DFT results

Compound  System  Functional  Remark  Stable charge with the Fermi level at the VBM of amorphous Al2O3 [e]  Stable charge with the Fermi level at the CBM of amorphous Al2O3 [e]
interstitial H near the interface of amorphous Al2O3 on amorphous SiO2  2.1 Å into the amorphous Al2O3 from interface 1, bonded to 1 O at charge +1, bonded to 2 Al at charge -1  r2SCAN meta-GGA  one site in one model; shallow levels aren't counted; its depth differs with its charge  1  -1